Calculations on a surface Ru atom (bonded to 9 Ru, and to C and Si of the adsorbate; 0.2 Å above the adsorbate-free surface's top heavy atom) beside reacted SiMe3F (split into C2H6FSi (on Ru) and CH3 (on Ru)) on bare Ru(0001) (coverage 0.99 per nm²) with RPBE ΔSCF on r2SCAN+rVV10 geometries (remark: its lab check passed, but had no case like this; other products may be lower) yield a Ru 3d5/2 binding energy (referenced to the Fermi level, calibrated to one measured line) of 279.79 eV and an EB(Ru 3d5/2) − EB(substrate Ru 3d5/2) of -0.21 eV.